{"formula": "Ru at the coincidence interface of Mo(110) with Si-terminated 3C-SiC(111)", "case": "one solute atom per 0.84 nm², matched at 6:5 surface cells, rotated by 19.5°, SiC strained by 2.3% and 0.2%", "xc": "RPBE", "remark": "not checked against measurements; an idealized interface, with no sites tried inside the SiC", "min E_seg vs. substitutional solute in bulk Mo (E_seg < 0: segregation favored) [eV]": -0.68}
{"formula": "Ni at the Σ11 (332) symmetric tilt grain boundary about [1-10] in bcc Mo", "case": "solute coverage of one atom per 0.93 nm²", "xc": "RPBE", "remark": "the same calculation in r2SCAN missed its lab check", "min E_seg vs. substitutional solute in bulk Mo (E_seg < 0: segregation favored) [eV]": -1.30}
{"formula": "Zr at the coincidence interface of Mo(110) with Ti-terminated TiN(111)", "case": "one solute atom per 0.98 nm², matched at 14:13 surface cells, rotated by 0.8°, TiN strained by 0.2% and -2.7%", "xc": "PBEsol", "remark": "not checked against measurements; an idealized interface, with no sites tried inside the TiN", "min E_seg vs. substitutional solute in bulk Mo (E_seg < 0: segregation favored) [eV]": 0.11}
{"formula": "Sc at the Mo(110)/Ru(0001) coincidence interface", "case": "interfacial solute density of one atom per 1.05 nm², 15:16 surface cells in coincidence at 24.7°, ruthenium layer strained by 3% and 0.9%", "xc": "PBEsol", "remark": "not checked against measurements; an idealized interface, with no sites tried inside the Ru", "min E_seg vs. substitutional solute in bulk Mo (E_seg < 0: segregation favored) [eV]": -0.32}